Calculated properties

AsCuGa2Te2, slab model of the (100) surface, about 10 Å thick (on the ordered crystal's own axes) / DFT-PBEsol / work function φ: 4.12 eV
Al3Ni5 in Pbam, (100)-oriented surface, 9.9 Å film / DFT-r2SCAN / work function φ: 4.44 eV
GeMn2Rh3, slab model of the (010) surface, about 13 Å thick (on the ordered crystal's own axes) / DFT-HSE06 / work function φ: 4.50 eV
Au3Cu2Pd3 in Immm, (100)-oriented surface, 9.8 Å film / r²SCAN+SOC / work function φ: 5.07 eV